Calculated properties

* a-InGaZnO$_4$ (low density, 5.24 g/cc), O atom (bonded to 1 In, 1 Ga and 1 Zn at 1.85 to 2.08 Å), pristine, quenched model 8: r²SCAN (remark: such values missed their lab check; a learned potential made the glass) electric quadrupole coupling constant C_Q of the O-17 nucleus 4.75 MHz, asymmetry η$_Q$ of the quadrupole coupling tensor 0.45